1. SrHgSi (P63/mmc): LDA (remark: without LO-TO splitting) highest zone-center phonon 277 cm-1
2. tetragonal Ti₂BaSrN₄ (P4mm, #99): DSH calculated band gap 2.05 eV
3. ScSbO4 (P2/c): r²SCAN0 calculated smallest direct gap 5.986 eV
4. MnCu2Al Heusler alloy (Fm-3m): HSE06 formation energy -0.21 eV/atom